- V_O with 2 added H near the a-SiO2/a-InGaZnO4 interface, 0.7 Å into the a-InGaZnO4 from interface 2: HISS (remark: one site in one model; a lower structure may be missing; the passivant doesn't stay bonded at the defect; includes a wider rearrangement of the stack; an unsure charge correction; its depth differs with its charge; not checked against measurements) passivation energy gain relative to 2 free H atoms (positive = bound), for the Fermi level at E_V in a-InGaZnO4 11.82 eV, E_bind(2 H) referenced to free atoms, positive for binding, at E_F = midgap of a-InGaZnO4 8.27 eV